We ran vdW-DF3-opt1 on Pt replacing Ir (site 1 of 3) in Sr₂MgIr₄Sb₃ in C222 (1 in 12) and found that its electronic density of states near the Fermi level (within about 0.4 eV) is 0.563 states/eV per atom.

When Ba₂CoN₂ (001) in I4/mmm (19.0 Å film) is calculated with r2SCAN meta-GGA (remark: doubtful), the surface energy γ is 0.55 J/m2.

We ran r2SCAN meta-GGA on a neutral native N interstitial in MgTi₄N₅ in Immm (50-atom cell) and found that its electronic density of states near the Fermi level (within about 0.4 eV) is 0.289 states/eV per atom.

When Zn replacing In in InGa₂BAs₄ in R3m (1 in 4) is calculated with r2SCAN meta-GGA, the substitutional energy is -0.27 eV.